Computed values

Q: What does r2SCAN give for Cr3Ge2Tb13Te12 (P4mm, tetragonal)?
A: The modulus of rigidity is 34 GPa and the Young's modulus (Y) is 88 GPa.